r2SCAN with HSE06 band edges gives a S antisite on the O site (S_O) in Na2Ba2UO2S4 (#2) a zero-phonon energy for electron capture at a centre of charge +1 of 2.05 eV, a dFC (electron capture, initial charge state +1) of 0.74 eV, an average phonon energy ⟨ħω⟩ for electron trapping at a defect of charge +1 of 26 meV, a Huang–Rhys factor (lower bound) for electron capture in the +1 charge state of 29.0, a classical ΔEb for nonradiative electron capture at charge +1 of 0.58 eV and a peak emission energy Eem for electron capture at charge +1 (if radiative) of 1.31 eV.
r2SCAN with HSE06 band edges gives S on the N site (S_N) in SrSiN2 (#14) (reduced coordinates (0.29, 0.09, 0.92), position 4e) (remark: further charges may be stable) a ZPL for capture of a valence-band hole (initial charge state 0) of 3.12 eV, a structural relaxation energy after a defect of charge 0 captures a hole of 1.63 eV, a mean energy of the phonons coupled to hole capture by a centre of charge 0 of 55 meV, a lower bound on the HR factor for hole capture at charge 0 of 29.6, a crossing-point barrier for nonradiative multiphonon hole capture by the center in charge state 0 of 0.34 eV and an emission maximum assuming radiative hole capture by a center of charge 0 of 1.49 eV.
r2SCAN+rVV10 with HSE06 band edges gives a missing Te atom (v_Te) in Zn4Te3Se (#215) a ZPL for capture of a valence-band hole (initial charge state -2) of 1.29 eV, a structural relaxation energy after a defect of charge -2 captures a hole of 0.25 eV, a mean energy of the phonons coupled to hole capture by a centre of charge -2 of 20 meV, a lower bound on the HR factor for hole capture at charge -2 of 12.4, a crossing-point barrier for nonradiative multiphonon hole capture by the center in charge state -2 of 1.10 eV and an emission maximum assuming radiative hole capture by a center of charge -2 of 1.04 eV.
r2SCAN+rVV10 with HSE06 band edges predicts that a Hg interstitial (Hg_i) in HgBeTe2 (#122) (remark: further charges may be stable) has a ZPL for capture of a valence-band hole (initial charge state 0) of 0.96 eV, a structural relaxation energy after a defect of charge 0 captures a hole of 0.20 eV, a mean energy of the phonons coupled to hole capture by a centre of charge 0 of 26 meV, a lower bound on the HR factor for hole capture at charge 0 of 7.8, a crossing-point barrier for nonradiative multiphonon hole capture by the center in charge state 0 of 0.72 eV and an emission maximum assuming radiative hole capture by a center of charge 0 of 0.76 eV.